Formula; Method; Closest atomic contact across the interface [Å]; Potential step due to the interface dipole [eV]
YAg(100) on top of GeAsSe(001); r²SCAN+rVV10; 2.70; -1.74